BaSr3Zn2 (110) (P4mm), 8.3 Å thick film; vdW-DF (remark: doubtful); mean density of states in a window of roughly ±0.2 eV centred on E_F: 0.949 states/eV per atom